Simulation summary

## Sr3Ga3Al2 in Cmcm
r²SCAN results
elastic constant C44: 29.6 GPa
elastic constant C55: 42.8 GPa
elastic constant C66: 36.8 GPa